With r2SCAN meta-GGA, we obtain for HoY₃N₄ (space group Pm3̄m, #221) a volume of 15 Å³ per atom. Calculations on Ce₃CoC₄ (space group P1̄, #2) with r2SCAN meta-GGA yield a formation energy of -0.3 eV per atom. Calculations on Cr6O11 (space group P-1) with r2SCAN meta-GGA yield a volume of 10 Å³ per atom. Calculations on KBa4Sb3O (space group I4/mcm) with r2SCAN meta-GGA yield a density of 4.87 g/cm³, an energy above competing phases of -45 meV/atom and a cohesive energy of 3.73 eV/atom. Calculations on Zr₂Hg (space group I4/mmm, #139) with r²SCAN, with independent particles yield a film's extinction coefficient k at 193 nm of 2.11, a film's refractive index n at 193 nm of 1.11 and a thickness for an optical density of 3 at 193 nm of 53 nm. With r2SCAN meta-GGA, we obtain for Cu₇Zn₉ (space group Pm3̄m, #221) a density of 8.51 g/cm³, an energy above competing phases of 25 meV/atom, a cohesive energy of 2.63 eV/atom and a states at Fermi level of 0.21 per eV per atom. With r2SCAN meta-GGA, we obtain for Y₂AlSi₂ (space group Immm, #71) a formation energy of -0.8 eV per atom. Calculations on Ti₄Cd₃ (space group I4/mmm, #139) with r2SCAN meta-GGA (remark: the magnetic order is undecided) yield a largest atomic moment of 0.98 μB, a magnetisation of 0.22 T, a size of the spin polarisation at Fermi level of 29 % and a lead of parallel spins over the best other order of 1 meV per magnetic atom. With r2SCAN meta-GGA, we obtain for Hf₃Ni₃Sb₄ (space group I4̄3d, #220) an electronic permittivity by r2SCAN of 28.10. With r2SCAN meta-GGA, we obtain for Sc₄HfN₅ (space group Immm, #71) a density of 6.25 g/cm³, an energy above competing phases of 6 meV/atom, a cohesive energy of 6.83 eV/atom and a states at Fermi level of 0.13 per eV per atom. With r2SCAN meta-GGA, we obtain for Ho₂HgPb₃ (space group Amm2, #38) a ratio of the second-greatest to the greatest of the three principal plasma energies of 0.76, a share of sunlight that a flat surface absorbs of 34 %, a transmittance of daylight through a film 10 nm thick of 23 %, a plasmonic quality −ε1/ε2 at 633 nm of 0.39, a reflectance at 633 nm of 61 % and a contrast of the reflectance between polarisations at 633 nm of 9 points. With the Boltzmann equation for a metal (r²SCAN, scaled by Ziman's formula, with PBEsol's spin-orbit correction), we obtain for MgHf₃N₄ (space group Pm3̄m, #221) a phonon-limited resistivity at 77 K by Ziman's formula in r2SCAN, with any correction for spin-orbit coupling of 2.01 μΩ cm. Calculations on a (112)-oriented surface of NaS₂ (space group I4̄2d, #122) with r2SCAN meta-GGA yield a surface energy of 0.3 J/m². Calculations on a (101̄3)-oriented surface of SrNi₂Ge (space group P6₃/mmc, #194) (spin-paired calculation) with r2SCAN meta-GGA yield a work function of 3.4 eV. With rev-vdW-DF2, we obtain for Th₂BI₂ (space group R3̄m, #166) a formation energy of -0.8 eV per atom. With r2SCAN meta-GGA, we obtain for TbGa3 (space group P63/mmc) a formation energy of -0.6 eV per atom. Calculations on Zn2SnSiP4 (space group I-4) (temperature: 300) with Boltzmann equation in the hybrid HSE06 yield a mean lattice thermal conductivity at 300 K by the Boltzmann equation in HSE06 of 27.36 W/(m K), a lattice thermal conductivity in its worst direction at 300 K by the Boltzmann equation in HSE06 of 25.61 W/(m K), a ratio of the best direction's lattice thermal conductivity to the worst's at 300 K by the Boltzmann equation in HSE06 of 1.10, a mean width of the phonons, as a share of their frequency, at 300 K by the Boltzmann equation in HSE06 of 0.80 % and a share of the lattice thermal conductivity that is tunnelling between modes at 300 K by the Boltzmann equation in HSE06 of 0.27 %. Calculations on MgIn₂Te₄ (space group I4̄, #82) with ensemble Monte Carlo (on r²SCAN's valleys corrected by HSE06) yield a fall of the electrons' velocity between the field of its maximum and twice that field of 19 %, a maximum drift velocity of electrons of 0.78 10⁷ cm/s, a field at which electrons reach 90% of their maximum velocity of 13 kV/cm, an electron mobility along the field by Monte Carlo of 670 cm²/(V s), a mean energy of electrons at 100 kV/cm of 0.277 eV and a mean velocity of electrons over their first 50 nm at 100 kV/cm of 0.81 10⁷ cm/s. Calculations on Rb₂Cd(CO₃)₂ (space group R3̄m, #166) with r2SCAN meta-GGA yield a volume of 14 Å³ per atom. Calculations on AgMg₂AlTe₄ (space group I4̄2m, #121) (bands: r2scan, direction: fastest, kelvin: 300, field: 20, length: 50) with Monte Carlo on r²SCAN's valleys yield a mean velocity of electrons over their first 50 nm at 20 kV/cm of 0.85 10⁷ cm/s and an electron mobility along the field by Monte Carlo of 670 cm²/(V s). Calculations on a (121)-oriented surface of MnCoSi₄ (space group I4/m, #87) with r2SCAN meta-GGA yield a surface energy of 1.5 J/m². Calculations on the (11-1) surface of Ag2CO3 (space group P21/m) with r2SCAN meta-GGA yield a surface energy of 0.3 J/m². Calculations on Hf₄IrAg (space group P4/mmm, #123) with r2SCAN meta-GGA yield a magnetic moment of 0.0 μB per atom. Calculations on TbCoC (space group P4₂/mmc, #131) with r2SCAN meta-GGA yield a volume of 15 Å³ per atom.